Relaxed structures from a DFT study of ClF3 adsorbed on bare bixbyite Y2O3(111)

They can include metastable forms and reference structures, such as a clean host or a free molecule. Learned potentials proposed many of the starting structures, and made any amorphous part.

A slab (ClF3O72Y48), relaxed in r2SCAN+rVV10 with the first 40 atoms held:
124
Lattice="14.9658 0 0 -7.4829 12.9608 0 0 0 29" pbc="T T F"
O -0.028 6.558 5
O -1.793 9.699 5
O 1.81 9.658 5.001
O 3.585 6.307 5.317
O -3.818 6.697 5.316
O 0.222 12.912 5.317
O 9.199 3.11 5.449
O 7.665 6.412 5.45
O 10.955 0.029 5.457
O 5.573 3.434 5.451
O 2.027 3.454 5.459
O 9.457 9.473 5.458
Y 7.277 2.026 5.811
Y 9.565 5.29 5.811
Y 5.596 5.64 5.811
Y -0.003 8.639 5.75
Y -1.866 5.791 5.893
Y 3.393 8.45 5.894
Y -1.538 11.675 5.894
Y 11.103 2.109 6.04
Y 3.754 2.286 6.041
Y 1.62 5.535 6.039
Y 7.582 8.562 6.041
Y -3.504 8.785 6.039
Y 1.873 11.597 6.039
Y 0.318 2.337 6.259
Y -5.621 11.512 6.259
Y 5.294 12.068 6.259
O 1.976 0.774 6.368
O 13.301 1.325 6.368
O 7.161 10.857 6.368
O 5.379 0.816 6.641
O 11.563 4.25 6.64
O 5.496 7.889 6.642
O -0.355 4.382 6.806
O 3.86 10.463 6.805
O -3.515 11.072 6.805
O -1.696 7.598 7.076
O 1.743 7.694 7.076
O -0.058 10.624 7.076
O 7.558 2.262 7.97
O 5.67 5.269 7.965
O 9.211 5.399 7.972
O 10.997 1.907 8.22
O 3.629 2.486 8.209
O 7.798 8.576 8.214
O 0.29 2.109 8.434
O 2.017 5.123 8.35
O -4.051 8.665 8.355
O -5.809 11.658 8.449
O 2.032 12.122 8.37
O 5.523 12.143 8.457
Y 2.137 0.881 8.823
Y 5.582 1.333 8.807
Y 13.133 1.416 8.83
Y 11.018 4.199 8.84
Y 5.838 7.452 8.797
Y 7.205 10.65 8.906
Y 0.005 4.318 9.011
Y 7.479 4.3 8.973
Y -3.727 10.806 9.006
Y 3.736 10.797 9.008
Y 9.111 1.175 9.218
Y 3.952 4.471 9.218
Y 1.832 7.222 9.194
Y 9.374 7.306 9.207
Y -2.132 7.761 9.21
Y 0.278 10.911 9.225
O -0.266 6.509 9.566
O 1.975 9.443 9.617
O -1.71 9.963 9.639
O 4.042 0.004 9.663
O -2.008 3.517 9.679
O 5.444 9.463 9.699
O 7.145 0.054 9.826
O 3.968 6.732 9.818
O 11.297 6.215 9.884
O 5.759 3.233 10.047
O 9.272 3.367 10.046
O 7.371 6.302 10.023
O 13.227 0.944 10.955
O 1.68 1.04 10.953
O 7.572 10.79 11.101
O 0.344 4.249 11.23
O -4 10.591 11.187
O 9.345 7.837 11.34
O 3.65 11.128 11.252
O 9.471 0.748 11.386
O 3.401 4.383 11.386
O -1.87 7.845 11.525
O 1.684 7.31 11.68
O 0.302 10.708 11.707
Y -0.314 6.3 11.758
Y 2.178 9.515 11.79
Y -1.959 10.035 11.873
Y 7.38 0.047 11.999
Y -1.636 3.145 11.996
Y 3.856 6.513 11.988
Y 5.554 10.092 11.973
Y -3.966 12.85 11.97
Y 11.553 0.238 12.127
Y 1.852 2.853 12.141
Y -3.736 6.599 12.118
Y 9.375 3.007 12.208
Y 5.4 3.333 12.217
Y 7.729 6.453 12.15
Y 0.036 0.001 12.287
Y -5.69 9.893 12.326
O 4.076 8.596 12.535
O 7.305 2.224 12.568
O -2.073 5.243 12.552
O 9.421 5.218 12.566
O 5.773 5.515 12.597
O -1.988 12.13 12.558
O 3.809 1.955 12.711
O 11.377 2.349 12.711
O 0.015 2.078 13.023
O 5.653 12.012 13.032
O -5.651 11.942 13.053
O 7.334 8.539 13.179
F -3.838 8.713 13.248
F 5.998 10.07 14.406
Cl 6.611 8.439 14.729
F 5.735 8.596 16.278

A slab (ClF3O72Y48), relaxed in r2SCAN+rVV10 with the first 40 atoms held:
124
Lattice="14.9658 0 0 -7.4829 12.9608 0 0 0 29" pbc="T T F"
O -0.028 6.558 5
O -1.793 9.699 5
O 1.81 9.658 5.001
O 3.585 6.307 5.317
O -3.818 6.697 5.316
O 0.222 12.912 5.317
O 9.199 3.11 5.449
O 7.665 6.412 5.45
O 10.955 0.029 5.457
O 5.573 3.434 5.451
O 2.027 3.454 5.459
O 9.457 9.473 5.458
Y 7.277 2.026 5.811
Y 9.565 5.29 5.811
Y 5.596 5.64 5.811
Y -0.003 8.639 5.75
Y -1.866 5.791 5.893
Y 3.393 8.45 5.894
Y -1.538 11.675 5.894
Y 11.103 2.109 6.04
Y 3.754 2.286 6.041
Y 1.62 5.535 6.039
Y 7.582 8.562 6.041
Y -3.504 8.785 6.039
Y 1.873 11.597 6.039
Y 0.318 2.337 6.259
Y -5.621 11.512 6.259
Y 5.294 12.068 6.259
O 1.976 0.774 6.368
O 13.301 1.325 6.368
O 7.161 10.857 6.368
O 5.379 0.816 6.641
O 11.563 4.25 6.64
O 5.496 7.889 6.642
O -0.355 4.382 6.806
O 3.86 10.463 6.805
O -3.515 11.072 6.805
O -1.696 7.598 7.076
O 1.743 7.694 7.076
O -0.058 10.624 7.076
O 7.557 2.268 7.963
O 5.68 5.256 7.952
O 9.2 5.365 7.953
O 11.005 1.907 8.211
O 3.626 2.476 8.201
O 7.801 8.583 8.196
O 2.009 5.11 8.346
O -4.052 8.663 8.325
O 0.288 2.119 8.441
O -5.808 11.658 8.44
O 2.039 12.126 8.363
O 5.508 12.146 8.455
Y 2.132 0.876 8.821
Y 5.583 1.328 8.809
Y 13.132 1.412 8.835
Y 11.014 4.196 8.843
Y 5.855 7.448 8.801
Y 7.191 10.661 8.881
Y 7.479 4.303 8.997
Y -0.003 4.351 9.049
Y -3.733 10.779 9.046
Y 3.713 10.781 9.06
Y 9.12 1.182 9.212
Y 3.958 4.464 9.199
Y 1.842 7.216 9.211
Y 9.377 7.285 9.159
Y -2.147 7.753 9.226
Y 0.281 10.922 9.24
O -0.278 6.534 9.609
O 1.95 9.431 9.64
O -1.701 9.96 9.631
O -2.004 3.51 9.694
O 5.451 9.461 9.709
O -3.453 12.951 9.669
O 7.157 0.094 9.81
O 11.287 6.187 9.838
O 4.005 6.703 9.783
O 5.752 3.223 10.042
O 9.279 3.365 10.046
O 7.375 6.314 10.013
O 13.199 0.941 10.968
O 1.678 1.05 10.959
O 7.58 10.91 11.033
O 9.405 7.833 11.239
O -3.976 10.547 11.248
O 0.346 4.293 11.289
O 3.581 11.117 11.292
O 9.494 0.774 11.388
O 3.405 4.352 11.379
O 1.786 7.194 11.507
O -1.998 7.857 11.494
O 0.31 10.825 11.591
Y -0.32 6.45 11.853
Y 2.055 9.434 11.868
Y -1.856 10.035 11.907
Y 7.401 0.07 11.98
Y -1.654 3.173 11.989
Y 3.871 6.506 11.951
Y 5.606 9.976 12.002
Y -3.977 12.809 11.961
Y -3.796 6.608 12.122
Y 11.553 0.184 12.158
Y 1.848 2.86 12.15
Y 9.372 3.055 12.216
Y 5.416 3.328 12.211
Y 7.675 6.573 12.177
Y 7.482 12.931 12.245
Y 9.178 9.798 12.344
O -2.069 5.265 12.54
O -1.978 12.167 12.521
O 7.323 2.25 12.566
O 9.389 5.247 12.561
O 5.771 5.484 12.561
O 3.989 8.588 12.561
O 3.802 1.941 12.709
O 11.377 2.345 12.723
O 7.246 8.648 12.749
O 0.001 2.079 13.012
O -5.687 11.915 13.037
O 5.667 11.932 13.031
F 0.222 8.449 13.15
F -4.155 8.5 13.38
Cl -1.031 9.432 14.655
F -2.049 10.237 15.714

A slab (ClF3O72Y48), relaxed in r2SCAN+rVV10 with the first 40 atoms held:
124
Lattice="14.9658 0 0 -7.4829 12.9608 0 0 0 29" pbc="T T F"
O -0.028 6.558 5
O -1.793 9.699 5
O 1.81 9.658 5.001
O 3.585 6.307 5.317
O -3.818 6.697 5.316
O 0.222 12.912 5.317
O 9.199 3.11 5.449
O 7.665 6.412 5.45
O 10.955 0.029 5.457
O 5.573 3.434 5.451
O 2.027 3.454 5.459
O 9.457 9.473 5.458
Y 7.277 2.026 5.811
Y 9.565 5.29 5.811
Y 5.596 5.64 5.811
Y -0.003 8.639 5.75
Y -1.866 5.791 5.893
Y 3.393 8.45 5.894
Y -1.538 11.675 5.894
Y 11.103 2.109 6.04
Y 3.754 2.286 6.041
Y 1.62 5.535 6.039
Y 7.582 8.562 6.041
Y -3.504 8.785 6.039
Y 1.873 11.597 6.039
Y 0.318 2.337 6.259
Y -5.621 11.512 6.259
Y 5.294 12.068 6.259
O 1.976 0.774 6.368
O 13.301 1.325 6.368
O 7.161 10.857 6.368
O 5.379 0.816 6.641
O 11.563 4.25 6.64
O 5.496 7.889 6.642
O -0.355 4.382 6.806
O 3.86 10.463 6.805
O -3.515 11.072 6.805
O -1.696 7.598 7.076
O 1.743 7.694 7.076
O -0.058 10.624 7.076
O 7.558 2.263 7.97
O 5.67 5.269 7.965
O 9.211 5.398 7.972
O 10.997 1.907 8.22
O 3.628 2.486 8.208
O 7.798 8.577 8.214
O 0.289 2.109 8.435
O 2.016 5.123 8.35
O -4.051 8.665 8.354
O -5.81 11.658 8.449
O 2.032 12.122 8.37
O 5.523 12.143 8.457
Y 2.137 0.881 8.822
Y 5.581 1.333 8.806
Y 13.133 1.415 8.831
Y 11.018 4.198 8.84
Y 5.838 7.451 8.797
Y 7.205 10.65 8.905
Y 0.005 4.317 9.011
Y 7.479 4.301 8.974
Y -3.727 10.806 9.006
Y 3.736 10.797 9.009
Y 9.11 1.175 9.217
Y 3.952 4.471 9.218
Y 1.831 7.222 9.194
Y 9.374 7.306 9.206
Y -2.132 7.761 9.21
Y 0.278 10.911 9.225
O -0.267 6.509 9.566
O 1.975 9.443 9.617
O -1.71 9.963 9.639
O 4.041 0.004 9.663
O -2.008 3.515 9.68
O 5.444 9.462 9.699
O 7.145 0.055 9.826
O 3.967 6.732 9.817
O 11.298 6.214 9.883
O 5.758 3.232 10.047
O 9.272 3.367 10.046
O 7.371 6.303 10.023
O 13.224 0.939 10.957
O 1.679 1.04 10.953
O 7.569 10.795 11.101
O 0.343 4.249 11.23
O -4 10.592 11.187
O 9.348 7.836 11.337
O 3.651 11.129 11.253
O 9.47 0.749 11.386
O 3.399 4.383 11.385
O -1.871 7.845 11.525
O 1.684 7.31 11.68
O 0.302 10.709 11.707
Y -0.315 6.301 11.758
Y 2.177 9.515 11.79
Y -1.961 10.035 11.873
Y 7.379 0.047 11.999
Y -1.637 3.145 11.996
Y 3.855 6.512 11.987
Y 5.555 10.089 11.972
Y -3.966 12.85 11.97
Y 11.546 0.24 12.127
Y 1.852 2.854 12.141
Y -3.737 6.599 12.118
Y 9.372 3.01 12.208
Y 5.399 3.333 12.216
Y 7.727 6.456 12.154
Y 0.04 0.003 12.286
Y -5.693 9.892 12.326
O 4.075 8.596 12.531
O 7.304 2.224 12.568
O -2.074 5.242 12.552
O 9.42 5.22 12.567
O 5.772 5.513 12.593
O -1.988 12.13 12.559
O 3.808 1.955 12.711
O 11.374 2.35 12.71
O 0.014 2.078 13.022
O 5.649 12.018 13.039
O -5.651 11.943 13.052
O 7.345 8.539 13.168
F -3.838 8.715 13.247
F 6.035 10.142 14.358
Cl 6.641 8.481 14.736
F 5.782 8.693 16.289

A slab (ClF3O72Y48), relaxed in r2SCAN+rVV10 with the first 40 atoms held:
124
Lattice="14.9658 0 0 -7.4829 12.9608 0 0 0 29" pbc="T T F"
O -0.028 6.558 5
O -1.793 9.699 5
O 1.81 9.658 5.001
O 3.585 6.307 5.317
O -3.818 6.697 5.316
O 0.222 12.912 5.317
O 9.199 3.11 5.449
O 7.665 6.412 5.45
O 10.955 0.029 5.457
O 5.573 3.434 5.451
O 2.027 3.454 5.459
O 9.457 9.473 5.458
Y 7.277 2.026 5.811
Y 9.565 5.29 5.811
Y 5.596 5.64 5.811
Y -0.003 8.639 5.75
Y -1.866 5.791 5.893
Y 3.393 8.45 5.894
Y -1.538 11.675 5.894
Y 11.103 2.109 6.04
Y 3.754 2.286 6.041
Y 1.62 5.535 6.039
Y 7.582 8.562 6.041
Y -3.504 8.785 6.039
Y 1.873 11.597 6.039
Y 0.318 2.337 6.259
Y -5.621 11.512 6.259
Y 5.294 12.068 6.259
O 1.976 0.774 6.368
O 13.301 1.325 6.368
O 7.161 10.857 6.368
O 5.379 0.816 6.641
O 11.563 4.25 6.64
O 5.496 7.889 6.642
O -0.355 4.382 6.806
O 3.86 10.463 6.805
O -3.515 11.072 6.805
O -1.696 7.598 7.076
O 1.743 7.694 7.076
O -0.058 10.624 7.076
O 7.567 2.284 7.953
O 5.715 5.277 7.95
O 9.209 5.401 7.958
O 11.004 1.899 8.203
O 3.627 2.461 8.196
O 7.805 8.581 8.208
O 2 5.117 8.329
O 2.046 12.138 8.349
O 0.288 2.112 8.445
O -4.054 8.666 8.354
O 5.494 12.153 8.443
O -5.798 11.657 8.453
Y 5.582 1.34 8.802
Y 13.14 1.413 8.826
Y 11.014 4.164 8.807
Y 5.827 7.441 8.834
Y 7.167 10.67 8.834
Y 2.132 0.894 8.874
Y 7.491 4.319 8.999
Y 0.007 4.356 9.068
Y -3.717 10.785 9.06
Y 3.708 10.777 9.054
Y 9.115 1.19 9.201
Y 3.965 4.471 9.158
Y 1.845 7.211 9.226
Y 9.368 7.301 9.201
Y -2.144 7.744 9.229
Y 0.307 10.941 9.216
O -0.303 6.54 9.64
O 1.952 9.436 9.62
O -1.663 9.933 9.639
O -2.007 3.505 9.679
O 5.438 9.469 9.691
O -3.442 12.947 9.705
O 7.152 0.109 9.786
O 11.281 6.142 9.792
O 3.984 6.677 9.825
O 5.798 3.223 10.017
O 9.29 3.365 10.043
O 7.407 6.349 10.038
O 13.217 0.938 10.961
O 1.72 1.101 11.027
O 7.538 10.965 10.967
O 3.46 4.237 11.243
O 0.358 4.284 11.283
O -3.951 10.502 11.283
O 3.58 11.11 11.29
O 9.486 0.775 11.38
O 9.522 7.825 11.38
O 1.732 7.223 11.486
O -2.154 7.828 11.549
O 0.367 10.908 11.525
Y -0.332 6.467 11.922
Y 2.031 9.415 11.856
Y -1.71 10.003 11.866
Y 7.389 0.089 11.955
Y -1.619 3.139 11.975
Y 11.173 6.359 11.963
Y 5.549 9.952 11.986
Y -3.961 12.802 11.998
Y 11.559 0.177 12.142
Y 3.72 6.383 12.086
Y 0.015 0.012 12.247
Y 9.365 3.016 12.212
Y 5.428 3.342 12.183
Y 7.636 6.586 12.208
Y 9.02 9.914 12.15
Y 1.894 2.997 12.307
O -2.064 5.199 12.508
O 5.747 5.49 12.546
O 3.956 8.537 12.541
O 7.32 2.244 12.568
O 9.337 5.203 12.57
O -1.952 12.101 12.565
O 3.851 1.927 12.735
O 11.384 2.334 12.704
O 7.233 8.68 12.716
F -0.009 8.682 12.901
O 0.009 2.083 13.037
O -5.696 11.899 13.029
O 5.671 11.928 13.013
F 2.471 4.995 13.572
Cl 0.776 5.856 14.557
F -0.609 6.562 15.238

A slab (ClF3O72Y48), relaxed in r2SCAN+rVV10 with the first 40 atoms held:
124
Lattice="14.9658 0 0 -7.4829 12.9608 0 0 0 29" pbc="T T F"
O -0.028 6.558 5
O -1.793 9.699 5
O 1.81 9.658 5.001
O 3.585 6.307 5.317
O -3.818 6.697 5.316
O 0.222 12.912 5.317
O 9.199 3.11 5.449
O 7.665 6.412 5.45
O 10.955 0.029 5.457
O 5.573 3.434 5.451
O 2.027 3.454 5.459
O 9.457 9.473 5.458
Y 7.277 2.026 5.811
Y 9.565 5.29 5.811
Y 5.596 5.64 5.811
Y -0.003 8.639 5.75
Y -1.866 5.791 5.893
Y 3.393 8.45 5.894
Y -1.538 11.675 5.894
Y 11.103 2.109 6.04
Y 3.754 2.286 6.041
Y 1.62 5.535 6.039
Y 7.582 8.562 6.041
Y -3.504 8.785 6.039
Y 1.873 11.597 6.039
Y 0.318 2.337 6.259
Y -5.621 11.512 6.259
Y 5.294 12.068 6.259
O 1.976 0.774 6.368
O 13.301 1.325 6.368
O 7.161 10.857 6.368
O 5.379 0.816 6.641
O 11.563 4.25 6.64
O 5.496 7.889 6.642
O -0.355 4.382 6.806
O 3.86 10.463 6.805
O -3.515 11.072 6.805
O -1.696 7.598 7.076
O 1.743 7.694 7.076
O -0.058 10.624 7.076
O 7.525 2.291 7.992
O 5.661 5.257 7.999
O 9.2 5.403 7.981
O 11.002 1.894 8.208
O 3.656 2.493 8.23
O 7.815 8.564 8.212
O -4.068 8.647 8.348
O 0.287 2.118 8.446
O 1.988 5.158 8.362
O -5.813 11.66 8.432
O 2.028 12.145 8.355
O 5.517 12.154 8.432
Y 2.131 0.886 8.835
Y 5.603 1.223 8.795
Y 11.052 4.171 8.803
Y 5.846 7.457 8.809
Y 7.166 10.667 8.827
Y 13.118 1.392 8.874
Y -0.017 4.329 9.026
Y 7.54 4.327 9.034
Y -3.773 10.786 9.014
Y 3.734 10.804 9.009
Y 9.095 1.197 9.24
Y 3.873 4.536 9.193
Y 1.803 7.296 9.229
Y 9.377 7.301 9.234
Y -2.152 7.763 9.199
Y 0.298 10.912 9.203
O -0.297 6.547 9.611
O 1.99 9.473 9.648
O -1.729 9.941 9.572
O -1.997 3.51 9.691
O 5.454 9.456 9.662
O -3.458 12.931 9.67
O 11.329 6.166 9.823
O 3.935 6.754 9.823
O 7.169 0.008 9.856
O 9.408 3.409 10.05
O 5.59 3.16 10.056
O 7.389 6.348 10.07
O 6.871 2.949 10.772
O 13.142 0.942 11.006
O 1.696 1.064 10.962
O 7.535 10.988 10.952
O 0.36 4.279 11.236
O -4.005 10.546 11.229
O 3.683 11.175 11.169
O 9.412 0.871 11.388
O 3.426 4.39 11.414
O 9.565 7.828 11.398
O 0.228 10.673 11.563
O 1.649 7.367 11.714
O -2.009 7.865 11.665
Y -0.329 6.325 11.793
Y -1.912 10.085 11.756
Y 2.209 9.68 11.886
Y -1.657 3.094 11.999
Y 11.196 6.36 11.997
Y 3.811 6.595 12.003
Y 5.615 10.025 11.975
Y -3.99 12.829 12.001
Y 0.058 12.817 12.114
Y 1.825 2.855 12.155
Y 9.407 3.021 12.217
Y 7.665 6.624 12.235
Y 9.003 9.941 12.154
Y 14.924 0.008 12.28
Y 11.462 0.129 12.276
Y 5.29 3.42 12.324
O -1.96 12.165 12.512
O -2.045 5.188 12.563
O 9.362 5.215 12.601
O 5.715 5.546 12.647
O 4.018 8.649 12.562
O 11.343 2.357 12.747
O 7.249 8.694 12.713
O 3.789 1.967 12.78
O 0 2.089 13.032
O -5.708 11.923 13.026
F 7.428 2.118 13.094
O 5.667 11.935 13.051
F 2.12 11.733 13.298
Cl 0.706 12.16 14.921
F -0.478 12.546 16.042

A slab (ClF3O72Y48), relaxed in r2SCAN+rVV10 with the first 40 atoms held:
124
Lattice="14.9658 0 0 -7.4829 12.9608 0 0 0 29" pbc="T T F"
O -0.028 6.558 5
O -1.793 9.699 5
O 1.81 9.658 5.001
O 3.585 6.307 5.317
O -3.818 6.697 5.316
O 0.222 12.912 5.317
O 9.199 3.11 5.449
O 7.665 6.412 5.45
O 10.955 0.029 5.457
O 5.573 3.434 5.451
O 2.027 3.454 5.459
O 9.457 9.473 5.458
Y 7.277 2.026 5.811
Y 9.565 5.29 5.811
Y 5.596 5.64 5.811
Y -0.003 8.639 5.75
Y -1.866 5.791 5.893
Y 3.393 8.45 5.894
Y -1.538 11.675 5.894
Y 11.103 2.109 6.04
Y 3.754 2.286 6.041
Y 1.62 5.535 6.039
Y 7.582 8.562 6.041
Y -3.504 8.785 6.039
Y 1.873 11.597 6.039
Y 0.318 2.337 6.259
Y -5.621 11.512 6.259
Y 5.294 12.068 6.259
O 1.976 0.774 6.368
O 13.301 1.325 6.368
O 7.161 10.857 6.368
O 5.379 0.816 6.641
O 11.563 4.25 6.64
O 5.496 7.889 6.642
O -0.355 4.382 6.806
O 3.86 10.463 6.805
O -3.515 11.072 6.805
O -1.696 7.598 7.076
O 1.743 7.694 7.076
O -0.058 10.624 7.076
O 7.554 2.269 7.968
O 5.671 5.262 7.96
O 9.203 5.37 7.958
O 10.997 1.906 8.21
O 3.628 2.48 8.204
O 7.8 8.577 8.198
O 2.016 5.115 8.342
O -4.041 8.657 8.331
O 0.286 2.104 8.433
O -5.804 11.658 8.438
O 2.03 12.134 8.358
O 5.518 12.147 8.446
Y 2.134 0.877 8.825
Y 5.581 1.335 8.813
Y 13.129 1.409 8.826
Y 11.015 4.195 8.846
Y 5.841 7.446 8.815
Y 7.198 10.657 8.875
Y 0.005 4.332 9.033
Y 7.476 4.308 8.999
Y -3.722 10.776 9.041
Y 3.724 10.8 9.033
Y 9.113 1.18 9.22
Y 3.949 4.473 9.218
Y 1.827 7.228 9.211
Y 9.382 7.289 9.169
Y -2.116 7.743 9.24
Y 0.264 10.915 9.243
O -0.268 6.491 9.585
O 1.969 9.463 9.596
O -2.007 3.497 9.678
O 5.454 9.466 9.701
O -1.706 9.947 9.656
O -3.45 12.955 9.665
O 7.15 0.081 9.824
O 11.296 6.193 9.848
O 3.983 6.705 9.827
O 5.749 3.231 10.05
O 7.376 6.319 10.016
O 9.277 3.365 10.052
O 13.193 0.929 10.963
O 1.681 1.055 10.967
O 7.593 10.901 11.027
O -3.999 10.568 11.227
O 0.342 4.223 11.26
O 9.419 7.827 11.261
O 3.612 11.129 11.262
O 9.485 0.755 11.398
O 3.375 4.354 11.396
O 1.715 7.332 11.492
O -1.906 7.822 11.52
O 0.302 10.764 11.637
Y 2.131 9.508 11.799
Y -0.287 6.31 11.867
Y 7.391 0.049 11.994
Y -1.661 3.128 11.972
Y 3.787 6.506 12.008
Y -1.928 10.006 11.967
Y 5.629 9.968 11.994
Y -3.98 12.817 11.952
Y -3.772 6.605 12.111
Y 11.554 0.176 12.163
Y 1.84 2.853 12.191
Y 9.365 3.054 12.221
Y 5.409 3.341 12.216
Y 7.661 6.576 12.181
Y 7.486 12.92 12.245
Y 9.183 9.809 12.333
O -2.111 5.206 12.492
O -1.992 12.157 12.531
O 7.313 2.241 12.564
O 9.385 5.253 12.569
O 5.733 5.509 12.554
O 4.008 8.593 12.554
O 3.81 1.941 12.713
O 11.365 2.327 12.723
O 7.267 8.652 12.766
O -0.013 2.05 13.021
O -5.681 11.916 13.044
O 5.672 11.92 13.028
F -3.972 8.622 13.282
F 0.925 6.285 13.958
Cl 0.045 7.984 14.139
F -0.918 9.546 14.108

A slab (ClF3O72Y48, net moment 2 μB), relaxed in r2SCAN+rVV10 with the first 40 atoms held:
124
Lattice="14.9658 0 0 -7.4829 12.9608 0 0 0 29" pbc="T T F"
O -0.028 6.558 5
O -1.793 9.699 5
O 1.81 9.658 5.001
O 3.585 6.307 5.317
O -3.818 6.697 5.316
O 0.222 12.912 5.317
O 9.199 3.11 5.449
O 7.665 6.412 5.45
O 10.955 0.029 5.457
O 5.573 3.434 5.451
O 2.027 3.454 5.459
O 9.457 9.473 5.458
Y 7.277 2.026 5.811
Y 9.565 5.29 5.811
Y 5.596 5.64 5.811
Y -0.003 8.639 5.75
Y -1.866 5.791 5.893
Y 3.393 8.45 5.894
Y -1.538 11.675 5.894
Y 11.103 2.109 6.04
Y 3.754 2.286 6.041
Y 1.62 5.535 6.039
Y 7.582 8.562 6.041
Y -3.504 8.785 6.039
Y 1.873 11.597 6.039
Y 0.318 2.337 6.259
Y -5.621 11.512 6.259
Y 5.294 12.068 6.259
O 1.976 0.774 6.368
O 13.301 1.325 6.368
O 7.161 10.857 6.368
O 5.379 0.816 6.641
O 11.563 4.25 6.64
O 5.496 7.889 6.642
O -0.355 4.382 6.806
O 3.86 10.463 6.805
O -3.515 11.072 6.805
O -1.696 7.598 7.076
O 1.743 7.694 7.076
O -0.058 10.624 7.076
O 7.551 2.268 7.966
O 5.667 5.263 7.961
O 9.198 5.363 7.954
O 10.997 1.902 8.208
O 3.624 2.478 8.205
O 7.803 8.584 8.201
O 2.009 5.115 8.347
O -4.048 8.66 8.337
O 0.285 2.105 8.437
O -5.802 11.662 8.44
O 2.039 12.13 8.362
O 5.531 12.145 8.449
Y 2.129 0.883 8.815
Y 5.585 1.338 8.802
Y 13.124 1.414 8.816
Y 11.012 4.19 8.841
Y 5.838 7.449 8.814
Y 7.211 10.662 8.878
Y -0.004 4.339 9.036
Y 7.47 4.303 8.996
Y -3.731 10.772 9.037
Y 3.731 10.797 9.035
Y 9.111 1.177 9.215
Y 3.943 4.476 9.217
Y 1.821 7.228 9.21
Y 9.379 7.274 9.151
Y -2.125 7.744 9.243
Y 0.272 10.916 9.233
O -0.279 6.499 9.587
O 1.975 9.463 9.593
O -2.014 3.495 9.682
O 5.486 9.478 9.729
O -1.715 9.961 9.652
O -3.448 12.957 9.668
O 7.145 0.078 9.814
O 11.295 6.185 9.838
O 3.982 6.714 9.826
O 5.742 3.226 10.05
O 9.274 3.361 10.046
O 7.369 6.312 10.006
O 13.181 0.92 10.951
O 1.672 1.032 10.967
O 7.667 10.927 11.067
O 9.41 7.799 11.24
O 0.331 4.233 11.261
O -4.021 10.581 11.255
O 3.615 11.117 11.259
O 9.471 0.751 11.382
O 3.359 4.351 11.386
O 1.71 7.334 11.492
O -1.934 7.84 11.524
O 0.302 10.763 11.631
Y 2.135 9.506 11.798
Y -0.304 6.323 11.867
Y -1.895 10.026 11.944
Y -3.938 12.838 11.896
Y 7.396 0.06 11.984
Y -1.686 3.144 11.984
Y 3.78 6.506 12.005
Y 5.615 9.963 12.015
Y -3.775 6.569 12.112
Y 14.878 0.013 12.188
Y 11.522 0.182 12.153
Y 1.827 2.853 12.177
Y 9.366 3.039 12.217
Y 5.395 3.331 12.215
Y 7.646 6.536 12.171
Y 9.186 9.678 12.315
O -2.109 5.211 12.502
O -1.992 12.178 12.517
O 7.301 2.239 12.563
O 9.374 5.235 12.562
O 5.718 5.492 12.554
O 4.008 8.592 12.57
O 3.788 1.929 12.712
O 11.359 2.32 12.722
O 7.257 8.621 12.754
O -0.026 2.046 13.017
O 5.658 11.931 13.022
O -5.721 11.896 13.063
F -4.088 8.524 13.348
F 0.901 6.314 13.977
Cl 0.019 7.999 14.141
F -0.954 9.565 14.098
